crystal	space group	case	functional	d<sub>NN</sub>(Sn–Al) at q = -1 [Å]	off-center distance of the Sn dopant, charge state -1 [Å]
In<sub>3</sub>AlAs<sub>4</sub>	P-43m	tin incorporated on the arsenic sublattice, chemically ordered alloy	DD-RSH-CAM	2.59	0.05